First-principles data

formula  space group  system  functional  result
Co2Pd3Ni(11-20) slab  P3m1, No. 156  7.9 Å thick layer  r²SCAN  mean nearest-neighbour (NN) spacing 2.459 Å; z_max − z_min of the slab's atomic positions 6.889 Å; min. internuclear distance 2.314 Å
KHO  P2_1/c, No. 14  neutral He in an interstitial position, 24-atom supercell  mBEEF  calculated largest energy gap near the Fermi level 4.806 eV; calculated energy separation between the highest filled and lowest empty states 4.806 eV